Calculated properties

Ag2Cu3Cl8 in P-1 was studied in r²SCAN shifted to the HSE06 gap, where its refractive index at long wavelengths equals 2.09, its electronic permittivity equals 4.35, its refractive index at 589 nm equals 2.29, its birefringence at long wavelengths equals 0.440, its birefringence at 589 nm equals 0.872 and its onset of direct absorption at 1 per μm equals 1.94 eV.
Within r²SCAN+rVV10, C9H13N4NdO9 in No. 2 is found to have an electrons per atom (filled shells, Nd 5d) of 1.1, a band centre from the valence band top (filled shells, Nd 5d) of -4.34 eV, an electrons per atom (filled shells, C 2p) of 2.6, a band centre from the valence band top (filled shells, C 2p) of -5.08 eV, an electrons per atom (filled shells, O 2p) of 4.9 and a band centre from the valence band top (filled shells, O 2p) of -3.90 eV.